At the PBE0-D3(BJ)//ωB97X-D3(BJ) level, the gas-phase dissociative ionization e⁻ + GeCl2(NMe2)2 → GeCl(NMe2)2 + Cl⁺ + 2 e⁻ (remark: not checked against measurements) shows a 0 K thermochemical threshold energy of 16.96 eV.
According to ωB97M-V//ωB97X-D3(BJ), the reaction TaCl<sub>3</sub>(g) + e⁻ → TaCl<sub>2</sub>(g) + Cl⁻(g) (remark: not checked against measurements; a ground state's spin is unsure; spin-contaminated) has a 0 K thermochemical threshold energy of 1.38 eV.
At the r²SCAN-D4//ωB97X-D3(BJ) level, the gas-phase electron-impact dissociative ionization e + ZrCl<sub>4</sub>(PH<sub>3</sub>) → ZrCl<sub>3</sub>(PH<sub>3</sub>)⁺ + Cl + 2e (remark: not checked against measurements) shows a 0 K thermochemical threshold energy of 11.14 eV.
At the r²SCAN-D4//ωB97X-D3(BJ) level, the gas-phase dissociative ionization e⁻ + TiF4(NHMe2) → TiF4 + HNMe2⁺ + 2 e⁻ (remark: not checked against measurements) shows a 0 K thermochemical threshold energy of 8.91 eV.
At the PBE0-D3(BJ)//ωB97X-D3(BJ) level, the gas-phase ion-pair formation e⁻ + Se(SiMe3)2 → Se(SiMe3)⁻ + SiMe3⁺ + e⁻ (remark: not checked against measurements) shows a 0 K thermochemical threshold energy of 7.37 eV.
According to ωB97M-V//ωB97X-D3(BJ), the gas-phase electron-impact dissociative ionization e + MoBr(CO)₂ → Mo(CO)₂⁺ + Br + 2e (remark: not checked against measurements; a ground state's spin is unsure) has a 0 K thermochemical threshold energy of 10.43 eV.
At the B2GP-PLYP-D3(BJ)//ωB97X-D3(BJ) level, the gas-phase reaction e + GeFBr<sub>3</sub> → GeBr<sub>3</sub> + F⁺ + 2e (remark: not checked against measurements) shows a 0 K thermochemical threshold energy of 22.29 eV.
At the B2GP-PLYP-D3(BJ)//ωB97X-D3(BJ) level, the gas-phase dissociative ionization e⁻ + SiH2(OtBu) → SiH(OtBu) + H⁺ + 2 e⁻ (remark: not checked against measurements) shows a 0 K thermochemical threshold energy of 15.90 eV.
At the B2GP-PLYP-D3(BJ)//ωB97X-D3(BJ) level, the gas-phase dissociative ionization e⁻ + GaCl2(NMe3) → GaCl(NMe3) + Cl⁺ + 2 e⁻ (remark: not checked against measurements) shows a 0 K thermochemical threshold energy of 15.55 eV.
According to B2GP-PLYP-D3(BJ)//ωB97X-D3(BJ), the gas-phase dissociative ionization e⁻ + In(OiPr)2 → In(OiPr) + OiPr⁺ (rearranged) + 2 e⁻ (remark: not checked against measurements) has a 0 K thermochemical threshold energy of 6.84 eV.
At the r²SCAN-D4//ωB97X-D3(BJ) level, the gas-phase ion-pair formation e⁻ + AlMe2(dmp) → AlMe2⁻ + dmp⁺ (rearranged) + e⁻ (dmp: 3-dimethylaminopropyl) (remark: not checked against measurements) shows a 0 K thermochemical threshold energy of 8.49 eV.
At the r²SCAN-D4//ωB97X-D3(BJ) level, the gas-phase dissociative ionization e⁻ + CF3SO3H → SO2(OH) + CF3⁺ + 2 e⁻ (parent molecule: trifluoromethanesulfonic acid) (remark: not checked against measurements) shows a 0 K thermochemical threshold energy of 11.71 eV.